According to HSE06, the (11-20) surface of CoCuAl3 (space group R3m, rhombohedral) (t_film = 8.2 Å) (remark: doubtful) has a work function of 3.94 eV.